Computed values

- brownmillerite In2Sr2O5 (Ima2): py-sc-fermi, on r2SCAN+rVV10's energies with HSE06's band edges log10 of the dissolved donor concentration in cm⁻³ 17.3